{"compound": "TlPb3", "space_group": "Fm-3m", "method": "DFT-PBEsol", "volume [Å³/atom]": 30}
{"compound": "ZrSn3S8", "space_group": "R-3m", "method": "PET-OMat-S (machine-learned potential)", "volume [Å³/atom]": 24}